AgAl3 [Pm-3m] | DFT (PBEsol) | bulk modulus K 91 GPa